Calculated properties

Formula, Space group, System, experiment, Method, Result
MgMn4O6, P-1, "Ru-for-Mn substitution (Ru_Mn) (site 1 of 2), 1 in 12", -, DFT (PBEsol), lattice constant a 5.153 Å; lattice constant b 5.108 Å; lattice constant c 5.763 Å; mean distance from the doped site to its 4 nearest neighbours 2.069 Å; change in volume per atom -2.720 %
B20 NiSi, P213, -, "NiSi (orthorhombic, Pnma): density = 5.92 g/cm³ (theoretical density)", DFT (PBE), lattice constant a 4.518 Å; density 6.249 g/cm³; mean distance to the nearest neighbour 2.365 Å; shortest distance between two atoms 2.365 Å
CoAg, R-3m, -, -, DFT (PBEsol), lattice constant a 2.671 Å; lattice constant c 13.32 Å; density 10.10 g/cm³; mean distance to the nearest neighbour 2.671 Å; shortest distance between two atoms 2.671 Å
ScInAlN3, P3m1, under -1.5% of biaxial strain in the (0001) plane, -, DFT (PBEsol), lattice constant a 3.075 Å; lattice constant c 7.663 Å
AgSO3F, C2/m, -, -, PBE+D3(BJ), lattice constant a 9.367 Å; lattice constant b 8.006 Å; lattice constant c 4.748 Å; density 3.902 g/cm³; mean distance to the nearest neighbour 1.625 Å; β of the conventional cell 98.42 °
Si4Ge3C, Pm, -, -, DFT (PBEsol), lattice constant a 6.152 Å; lattice constant b 3.675 Å; lattice constant c 6.466 Å; density 3.887 g/cm³; mean distance to the nearest neighbour 2.198 Å; mean distance from C to its 4 nearest neighbours 2.070 Å
Ga3AsSb2, Imm2, -, -, DFT (PBEsol), lattice constant a 4.222 Å; lattice constant b 12.68 Å; lattice constant c 5.973 Å
bcc K, -, "substitutional Rb atom, 1 of 32 replaced", -, DFT (PBE), lattice constant a 5.289 Å; mean distance from the doped site to its 8 nearest neighbours 4.635 Å; change in volume per atom 0.590 %